compound, system, method, remark, mean bond distance around Ga [angstrom], shortest nearest-neighbour bond length at Ga sites [angstrom], effective coordination number (ECN) of gallium, greatest distance of any Ga atom from its ideal site [angstrom], greatest distance of any O atom from its ideal site [angstrom]
perovskite BaTiO₃ with 1 Ba replaced by La and 1 Ti by Ga in a supercell of 8 formula units, "SG R3m, 1 SQS cell, unstressed", r²SCAN+rVV10, not checked against measurements, 2.030, 2.022, 6, 0.05, 0.09